DFT results

glassy HfO₂, reaction Hf-O + H2 → Hf-H + H-O of one molecule with one Hf-O bond, one typical site: 2 Å bond, attacked Hf with 5 O neighbors, leaving O with 4 Hf neighbors, angles to the bond 102°, 108° and 123° | transition-state theory on r2SCAN+rVV10 (remark: not checked against measurements; a learned potential made the glass; other bonds change too; includes the molecule's move from another atom, where it may react more easily; rough, as the saddle's unstable mode wasn't resolved; the attacked bond doesn't fully break; a higher saddle may lie on the way; no tunnelling or back reaction) | base-10 logarithm of the ZPE-inclusive rate prefactor in s⁻¹ at 25 °C 12.9 | base-10 logarithm of the ZPE-inclusive rate prefactor in s⁻¹ at 400 °C 12.8 | base-10 logarithm of the ZPE-inclusive rate prefactor in s⁻¹ at 900 °C 12.8
unsupported 6-cation-layer Hf₀.₅Zr₀.₅O₂ (100) slab cleaved from the centrosymmetric orthorhombic Pbcn phase, (hkl) in the 4.9 × 5.7 × 5.2 Å cell setting, Hf/Zr ordered in alternate planes, in-plane ε_xx = ε_yy = +3%, no adsorbates | r2SCAN+rVV10 (remark: the same calculation in HSE06 missed its lab check; the k-mesh can miss a band edge) | IE from the bulk valence band edge (two-face mean) 7.96 eV
amorphous SiO₂ surface with an OH density of 4.1 nm⁻², reaction O-H* + (O)2Si(SiCl3)Cl* → (O)3Si(SiCl3)* + HCl (later ligand exchange; following O-H* + Si2Cl6 → O-Si(SiCl3)Cl2* + HCl and then O-H* + O-Si(SiCl3)Cl2* → (O)2Si(SiCl3)Cl* + HCl; the grafted Si is bonded to two O of the surface; SiCl3 = trichlorosilyl), periodic surface cell, 1.45 nm² | rev-vdW-DF2//r2SCAN+rVV10 (remark: r2SCAN+rVV10 missed its lab check on barriers; may be largely strain; one patch of a glass that a learned potential made) | activation barrier 2.65 eV | reverse activation energy from the adsorbed products 0.86 eV
the reaction MoO2I2* + H* → MoO2I* + HI* on Mo(110) | harmonic transition-state theory on optB88-vdW//rev-vdW-DF2 (remark: the same calculation in rev-vdW-DF2 missed its lab check on barriers; no saddle, and the path may rise further) | log₁₀(k_1/s⁻¹), forward step, per site with θ = 1 for each adsorbed reactant, T = 200 °C -10.3 | log₁₀(k_1/s⁻¹), forward step, per site with θ = 1 for each adsorbed reactant, T = 300 °C -6.1 | log₁₀(k_1/s⁻¹), forward step, per site with θ = 1 for each adsorbed reactant, T = 400 °C -3.1